Task: estimate the r2SCAN meta-GGA result for La2YNpO8 [P2/m].
Answer: Np–O nearest-neighbor distance 2.02 Å, Y–O nearest-neighbor distance 2.27 Å and La–O nearest-neighbor distance 2.34 Å

Q: What does r2SCAN meta-GGA give for Mo$_2$Zn$_2$Al$_7$ [C2/m, No. 12]?
A: The Zn–Al nearest-neighbor distance is 2.53 Å and the Mo–Al nearest-neighbor distance is 2.54 Å.

Task: estimate the r2SCAN meta-GGA result for ZrCoAl [Pnma].
Answer: Co–Al nearest-neighbor distance 2.47 Å and Zr–Co nearest-neighbor distance 2.54 Å

Task: estimate the r2SCAN meta-GGA result for Yb2MnH6 [Fm-3m, no. 225].
Answer: Mn–H nearest-neighbor distance 1.65 Å and Yb–H nearest-neighbor distance 2.43 Å

Task: estimate the r2SCAN meta-GGA result for Co2Al3Si [Fd-3m].
Answer: Co–Si nearest-neighbor distance 2.35 Å and Co–Al nearest-neighbor distance 2.43 Å

Task: estimate the r2SCAN meta-GGA result for KNpF$_5$ [C2/c, No. 15].
Answer: Np–F nearest-neighbor distance 2.11 Å and K–F nearest-neighbor distance 2.59 Å

Task: estimate the r2SCAN meta-GGA result for Pd$_3$Bi$_2$As$_2$ [P2$_1$/c, No. 14].
Answer: Pd–As nearest-neighbor distance 2.47 Å and Pd–Bi nearest-neighbor distance 2.79 Å

Q: What does r2SCAN+rVV10 give for Na8OBr3Cl3 [R-3m]?
A: The Na–O nearest-neighbor distance is 2.27 Å, the Na–Cl nearest-neighbor distance is 2.77 Å and the Na–Br nearest-neighbor distance is 2.90 Å.